| formula | symmetry | system | theory | remark | result |
|---|---|---|---|---|---|
| Mo(110), with half a layer of O in threefold hollows (2×1) | - | one impact of a neutral 35 eV Ar atom, incident along the normal, aimed at a point 0.1 Å from the highest atom, which is O, on a line that passes 0.10 Å from O 1.1 Å above the top and 1.65 Å from Mo at the top, slab at 0 K, depths below the host's highest atom, negative above it | r²SCAN molecular dynamics | one trajectory, not a mean | projectile–nearest-atom separation at 1 fs 3.32 angstrom; projectile–nearest-atom separation at 6 fs 2.67 angstrom; projectile–nearest-atom separation at 11 fs 2.04 angstrom; projectile–nearest-atom separation at 16.1 fs 1.54 angstrom; projectile–nearest-atom separation at 23.1 fs 1.42 angstrom; projectile–nearest-atom separation at 52.8 fs 1.99 angstrom |
| hydroxylated monoclinic HfO2(001), with 7.6 bridging OH per nm² | - | Cl atom (in Cl2HHfO; bonded to Hf; one of 2 alike) of the adsorbed product of the step O-HfCl3* + H2O → O-HfCl2(OH)* + HCl (earlier: HfCl4 binds at O-H and loses Cl as HCl), coverage 0.95 per nm² | PBEsol ΔSCF on r²SCAN+rVV10 geometries | its lab check passed, but had no case like this; the product may have lower forms | E_B(Cl 2p3/2) (adsorbate-free surface E_vac = 0, calibrated to one experimental line) 203.41 eV |
| amorphous In-Ga-Zn oxide (In:Ga:Zn = 2:3:1) | - | O atom (of a hydroxyl; neighbours Ga at 2.03 Å (which has 5 O), Ga at 2.05 Å (6 O), Ga at 2.28 Å (6 O); H at 0.978 Å; 0.98 Å from the defect) at interstitial H (charge +1; as a hydroxyl; nearest metals Ga at 2.4 Å, Ga at 2.5 Å, In at 2.7 Å, Ga at 2.9 Å and Ga at 3.0 Å), 1 eV broadening, energy scale calibrated to ZnO's measured peak | LAK with a full core hole on r²SCAN geometries | not checked against measurements; a learned potential made the glass | absolute height of the 1st of 2 peaks in the oxygen K-edge absorption spectrum 1.76 Mb; σ_peak (O K-edge, 2nd of 2 peaks) 1.19 Mb |
| wurtzite GaN | P63mc | Cd_Ga-Va_Ga complex, net spin 1 μB at charge +1 and 0 μB at charge 0 | HSE06 + one-dimensional multiphonon theory | the same atoms are lower as another defect; other routes probably dominate; depends on where the coupling is taken; such values missed their lab check badly, and real capture can be far faster | direct NMP electron capture cross section, 300 K, charge state +1 8.8e-24 cm²; direct NMP electron capture cross section, 150 K, charge state +1 1.2e-24 cm²; direct NMP electron capture cross section, 450 K, charge state +1 8e-23 cm²; C_n (300 K, direct multiphonon capture, defect charge q = +1 before capture) 2.3e-16 cm³/s; thermal activation energy of σ_n near 300 K, electron capture at q = +1 0.12 eV |
| β-Ga2O3 | C2/m | Ca_Ga-Ti_Ga complex, charge +1, spin 1/2, on the Ga site with 6 O at a mean 2.00 Å and the Ga site with 6 O at a mean 2.00 Å, about C1 symmetry, nucleus: O with 3 Ga at 1.84 to 1.97 Å, 2.79 Å from the atom with the most spin | DD-PBE0 on HSE06 geometries | - | ¹⁷O Fermi contact term -13.1 MHz; A_dip(¹⁷O) (A∥ = A_iso + 2A_dip) -10.2 MHz; ¹⁷O quadrupolar coupling constant C_Q 4.30 MHz; Voronoi spin population of the atom 0.056 electrons |
| cubic Y2O3 | Ia-3 | point defect Cu_Y, charge -1, spin 1/2, on the Y site with 6 O at a mean 2.28 Å, about C1 symmetry, nucleus: O with 1 Cu at 2.05 Å and 3 Y at 2.24 to 2.33 Å, 2.05 Å from the atom with the most spin | HSE06 | - | p-orbital spin population in the atom's PAW sphere 0.035 electrons |
| second intermediate in the aqueous cleavage of the Si-Si bond of SiH(NH2)2-SiH3 (a cluster model of silicon-rich nitride) by HF | - | 3 further explicit waters, etchant at 1 mol/L, associative path; at this point: adduct | ωB97M-V/SMD//B3LYP-D4 | - | Wiberg bond order between the central Si and the leaving Si 0.95; partial charge on the central Si from IAO population analysis 1.16 e; leaving Si atom charge (IAO) 0.34 e; WBI(Si–F, new bond) 0.46 |
| bare TiSi2 (001) substrate (C54 phase) | - | Br atom (in Br2Si; bonded to Si, and to Ti of the surface; one of 2 alike) of reacted SiBr4 (split into Br2Si (on Si and Ti) and 2 × Br (on Ti)), coverage 0.64 per nm² | PBEsol ΔSCF on r²SCAN+rVV10 geometries | not checked against measurements; the thin slab distorts; the surface is metastable, as it has a lower form; other products may be lower | ΔBE(Br 3d5/2) vs. Br bonded to Si in SiBr4(g) (adsorbate-free surface work function Φ added) -3.15 eV |